Calculated properties

## O-site N dopant in a-InGaZnO₄, at an O site originally bonded to Ga at 1.83 Å, In at 2.11 Å, In at 2.18 Å, In at 2.27 Å
HISS results
remark: a learned potential made the glass; not checked against measurements, and a related check on crystals missed; one site in one model
ΔE_rxn of O vacancy filling (½N₂ reference, charge 0 → -1, E_F = E_C, negative when favored): -0.59 eV
ΔE_rxn of O vacancy filling (½N₂ reference, charge +2 → -1, E_F = E_C, negative when favored): -1.90 eV